DFT results

Within DFT (r2SCAN), a neutral Mg monovacancy in In₂Au₂Mg (Pmmn, no. 59) is found to have a vacancy-induced change in total magnetic moment of 0.00 μ_B.

A neutral Te vacancy in CsBiTe2 (R-3m) was studied in r2SCAN+rVV10, where its vacancy-induced change in total magnetic moment equals 0.00 μ_B.

Within DFT (r2SCAN), a neutral S vacancy in AgZn3GaS5 (P1) is found to have a vacancy-induced change in total magnetic moment of 0.00 μ_B.

Within DFT (r2SCAN), a neutral Te monovacancy in Al₂SiTe (C2/m, no. 12) is found to have a vacancy-induced change in total magnetic moment of 0.00 μ_B.

Within DFT (r2SCAN), a neutral O vacancy in double perovskite Ba2MgWO6 (Fm-3m) is found to have a vacancy-induced change in total magnetic moment of 0.00 μ_B.

A neutral O monovacancy in Nb₂ZnPb₃O₉ (Cm, no. 8) was studied in DFT (r2SCAN), where its vacancy-induced change in total magnetic moment equals 0.00 μ_B.

Within r2SCAN+rVV10, a neutral In monovacancy in BiIn₇K₂ (P4̄m2, no. 115) is found to have a vacancy-induced change in total magnetic moment of 0.00 μ_B.

A neutral O monovacancy in ordered Zr₀.₂₅Ti₀.₇₅O₂ (Cmmm, no. 65) was studied in r2SCAN+U, where its vacancy-induced change in total magnetic moment equals 2 μ_B.

A neutral S vacancy in galena (PbS) (Fm-3m) was studied in r2SCAN+rVV10, where its vacancy-induced change in total magnetic moment equals 0.00 μ_B.

Within DFT (r2SCAN), a neutral O monovacancy in WTaAgO₆ (R3, no. 146) is found to have a vacancy-induced change in total magnetic moment of 0.00 μ_B.

Within DFT (PBEsol), a neutral Ti vacancy in Ti4Co4Ge7 (I4/mmm) is found to have a vacancy-induced change in total magnetic moment of 0.00 μ_B.

Within DFT (r2SCAN), a neutral Mg monovacancy in rock-salt MgSe is found to have a vacancy-induced change in total magnetic moment of 0.00 μ_B.

A neutral Cu monovacancy in Cu₂SiTe₃ (Cc, no. 9) was studied in DFT (r2SCAN), where its vacancy-induced change in total magnetic moment equals 0.00 μ_B.

A neutral C monovacancy in 211 MAX phase AlNb₂C was studied in DFT (r2SCAN), where its vacancy-induced change in total magnetic moment equals 0.00 μ_B.

A neutral Ag monovacancy in Ag₆GeO₈Se (I4₁/amd, no. 141) was studied in DFT (r2SCAN), where its vacancy-induced change in total magnetic moment equals 0.00 μ_B.

Within r2SCAN+U, a neutral O monovacancy in FeAsO₄ (Pnma, no. 62) is found to have a vacancy-induced change in total magnetic moment of 0.00 μ_B.

A neutral O monovacancy in rhombohedral AlBiO₃ was studied in r2SCAN+rVV10, where its vacancy-induced change in total magnetic moment equals 0.00 μ_B.

Within DFT (r2SCAN), a neutral Sn vacancy in ilmenite-type ZnSnO3 (R-3) is found to have a vacancy-induced change in total magnetic moment of 0.00 μ_B.

A neutral N vacancy in ZnAl2GeN4 (Pmn21) was studied in DFT (r2SCAN), where its vacancy-induced change in total magnetic moment equals 1 μ_B.

Within r2SCAN+rVV10, a neutral Zn monovacancy in ZnCd₂Se₂S (Cmc2₁, no. 36) is found to have a vacancy-induced change in total magnetic moment of 0.00 μ_B.

A neutral O monovacancy in Ru₄Bi₃YO₁₄ (R3̄m, no. 166) was studied in DFT (r2SCAN), where its vacancy-induced change in total magnetic moment equals -0.36 μ_B.

Within DFT (r2SCAN), a neutral Zr monovacancy in SnZr₃O₈ (Cmmm, no. 65) is found to have a vacancy-induced change in total magnetic moment of 2 μ_B.

Within DFT (r2SCAN), a neutral O monovacancy in HfTeO₅ (C2/c, no. 15) is found to have a vacancy-induced change in total magnetic moment of 0.00 μ_B.

Within r2SCAN+rVV10, a neutral Se monovacancy in PdLa₅Se₄ (I4/mmm, no. 139) is found to have a vacancy-induced change in total magnetic moment of 0.00 μ_B.